Calculated properties

| compound | symmetry | theory | remark | density of states N(E) averaged over approximately E_F ± 0.4 eV [states/eV per atom] | spin polarization around the Fermi energy [%] |
|---|---|---|---|---|---|
| TiNbO4 | Cmmm | DFT-PBE | doubtful | 0.479 | 23.92 |